First-principles data

[r²SCAN0] Ga4As2PSb in I-4 (remark: doubtful: it includes the strain energy of another functional's geometry): energy of mixing ΔE_mix (reference states: Ga4P3Sb and Ga4As3Sb, both in space group I-42m) = 4.217 meV/atom